Pd8Si2S (C2/m) was studied in PBEsol, where its min. optical phonon freq. at Γ (imag. as negative) equals 59.89 cm⁻¹. Within r2SCAN, Mo2WSi6 (Fmmm) is found to have a ΔE_f of -0.42 eV/atom. Within LDA, InPdSr(10-10) (P-62m) (film 19.6 angstroms in thickness) (remark: doubtful) is found to have a mean density of states in a window of roughly ±0.2 eV centred on E_F of 0.566 states/eV per atom. Within r2SCAN, a neutral missing Cd atom (site 6 of 6) in Cd6SSe2Te3 (Cm) (36-atom cell, chemical potentials of the pure elements) is found to have an E_form of 3.19 eV. Within PBEsol, In3Pd4Mg (I4/mmm) is found to have a mean density of states in a window of roughly ±0.4 eV centred on E_F of 0.348 states/eV per atom. Within vdW-DF-cx, the neutral O self-interstitial in bismuth vanadate (Pnna) (48-atom cell, chemical potentials of the pure elements) (remark: doubtful: it includes the strain energy of another functional's geometry) is found to have an E_form of 0.89 eV. A neutral missing Au atom in AuNi3La2As4 (P-4m2) (40-atom cell, chemical potentials of the pure elements) was studied in MACE-MPA-0 (machine-learned potential), where its E_form equals -0.04 eV. TiWMo2Co12 (P-6m2) was studied in LDA, where its mean density of states in a window of roughly ±0.4 eV centred on E_F equals 0.978 states/eV per atom. Within HISS, a neutral missing Ni atom in AlNi2O4 (I41/amd) (supercell of 28 atoms) is found to have a net spin magnetic moment per cell of 8 μ_B and a maximum local spin moment of 1.755 μ_B. Within HSE06, Au2Sc2Mg(100) (P4/mbm) (film 11.5 angstroms in thickness) is found to have a work function of 3.47 eV. Within r2SCAN, a Bi substitutional on Pb in Pb2Ti6O (P-3m1) (substituted fraction x = 1/6) is found to have a mean density of states in a window of roughly ±0.4 eV centred on E_F of 0.938 states/eV per atom. Mo2TaTi (P4/mmm) was studied in mBEEF, where its mean density of states in a window of roughly ±0.4 eV centred on E_F equals 1.188 states/eV per atom. Within PBEsol, LuYS3(110) (Cmcm) (film 3.6 angstroms in thickness) is found to have an E_vac − E_CBM of 4.50 eV. The (11-20) surface of FeCo7 (P-6m2) (6.1 Å film) was studied in PBEsol, where its surface energy equals 2.87 J/m². A neutral missing Ti atom (site 2 of 3) in AlCu2Ti (P4mm) (48-atom cell, chemical potentials of the pure elements) was studied in PBEsol (remark: doubtful), where its E_form equals 3.27 eV. Within PET-OMat-S (machine-learned potential), the (10-10) surface of NbPdSi (P-62m) (14.8 Å film) is found to have a surface energy of 2.02 J/m².